Computed values

compound	space group	system	functional	workfunction [eV]
Ru2PtSn6(10-10)	P-3m1, No. 164	-	DFT (r2SCAN)	4.42
La5ON4(100)	I4/m, No. 87	-	DFT (PBEsol)	1.75
hexagonal Fe3Ge(10-10)	-	-	DFT (r2SCAN)	4.65
HfFeSi2(001)	Pbam, No. 55	-	DFT (r2SCAN)	4.88
Ru3Be(10-11)	P63/mmc, No. 194	-	DFT (r2SCAN)	4.73
SrCuGa(210)	P213, No. 198	-	DFT (r2SCAN)	3.34
BaTh2S4	Cmcm	(130) surface	DFT (r2SCAN)	2.32
ThOs2P2(10-1)	C2/c, No. 15	-	DFT (r2SCAN)	3.24